Ta2O5 [Pbam]
functional: DFT (PBE)
ΔE (vs. Pmm2 phase): 12.85 meV per atom

PZT 50/50 [R3m]
functional: r2SCAN meta-GGA
remark: doubtful: it includes the strain energy of another functional's geometry
ΔE (vs. Pmm2 phase): -1.65 meV per atom